Computed values

[r²SCAN+SOC] TiVW (P4/nmm): DOS within ~0.2 eV of EF = 1.355 states/eV per atom
[GGA-PBEsol] (010)-oriented monoclinic ZrTiSiGe surface (Pm), film thickness 12.9 Å: DOS within ~0.2 eV of EF = 0.489 states/eV per atom
[GGA-PBEsol] orthorhombic Au₂ZnAl₂ intermetallic (Pmmn): DOS within ~0.2 eV of EF = 0.233 states/eV per atom, VRH shear modulus G = 34.65 GPa, polycrystalline Young's modulus (Hill) = 94.83 GPa, polycrystalline Poisson's ratio ν (Hill average) = 0.368, longitudinal acoustic velocity (polycrystalline average) = 4.076 km/s, aggregate shear-wave velocity VS = 1.861 km/s
[v2-sregTM] tetragonal Sc₂RhPd intermetallic (P4/mmm), (110) facet, film thickness 11.3 Å: DOS within ~0.2 eV of EF = 0.647 states/eV per atom
[LDA] tetragonal InAl₅ intermetallic (P4/mmm), (110) facet, film thickness 4.2 Å (remark: doubtful): DOS within ~0.2 eV of EF = 0.544 states/eV per atom
[BEEF-vdW] tetragonal Ti₂TaRh₃ intermetallic (P4/mmm), (110) facet, film thickness 6.2 Å: DOS within ~0.2 eV of EF = 0.849 states/eV per atom
[GGA-PBEsol] orthorhombic TiCu₄ intermetallic (Pnma), (001) facet, film thickness 6.4 Å: DOS within ~0.2 eV of EF = 0.539 states/eV per atom
[GGA-PBEsol] CoPt3Ni3 (R3m): DOS within ~0.2 eV of EF = 1.332 states/eV per atom, spin polarisation near the Fermi level = -66.28 %, maximum atom-resolved spin moment = 1.905 Bohr magnetons
[HSE12] cubic ScAgCuIn intermetallic (F-43m), (110) facet, film thickness 13.8 Å: DOS within ~0.2 eV of EF = 0.340 states/eV per atom
[GGA-PBEsol] Na3SmBr6 (R-3): DOS within ~0.2 eV of EF = 0.819 states/eV per atom, spin polarisation near the Fermi level = 100 %, maximum atom-resolved spin moment = 5.205 Bohr magnetons
[BEEF-vdW] tetragonal Sc₂ZrIn intermetallic (I4/mmm), (100) facet, film thickness 13.1 Å: DOS within ~0.2 eV of EF = 1.627 states/eV per atom
[GGA-PBEsol] tetragonal Y₂Au₂Bi intermetallic (P4/mbm), (100) facet, film thickness 11.8 Å (remark: doubtful): DOS within ~0.2 eV of EF = 0.683 states/eV per atom
[LDA] (311)-oriented L12 TaIr₃ surface, film thickness 3.5 Å: DOS within ~0.2 eV of EF = 1.380 states/eV per atom
[GGA-PBEsol] orthorhombic yttrium cobalt aluminum carbide YCo₂AlC (Cmcm): DOS within ~0.2 eV of EF = 0.562 states/eV per atom, VRH shear modulus G = 73.80 GPa, polycrystalline Young's modulus (Hill) = 190.4 GPa, polycrystalline Poisson's ratio ν (Hill average) = 0.290, longitudinal acoustic velocity (polycrystalline average) = 6.395 km/s, aggregate shear-wave velocity VS = 3.477 km/s
[vdW-DF3-opt2] tetragonal BaAu₂ZnIn intermetallic (I-4m2), (100) facet, film thickness 6.7 Å: DOS within ~0.2 eV of EF = 0.460 states/eV per atom
[EV93] Hf₄C₃N, film with its surfaces parallel to the (110) planes, ~11 Å slab cut parallel to the {100} planes of the cubic parent structure: DOS within ~0.2 eV of EF = 0.155 states/eV per atom